First-principles data

Ni3Zn2O8 in P63mc by DFT (r2SCAN) -> lattice parameter a 5.674 Å, cell length c 9.066 Å
Sb3Al3P2As4 in Cm by DFT (PBEsol) (remark: doubtful: the gap is so narrow that the bands may be inverted) -> hole conductivity effective mass (directional harmonic mean) 0.176 m_0